compound  space group  theory  r2SCAN superconducting critical temperature from the anisotropic Eliashberg equations with any spin–orbit coupling (SOC) correction applied [K]
Ti4Rh7Si6  Im-3m  anisotropic Eliashberg theory in r²SCAN  0.0
Y2Zr2N3  C2/m, #12  anisotropic Eliashberg theory in r²SCAN  1.4
Ca3Al2Ge2  Immm  anisotropic Eliashberg theory in r²SCAN  0.0
In2S  R-3m, #166  anisotropic Eliashberg theory in r²SCAN  5.5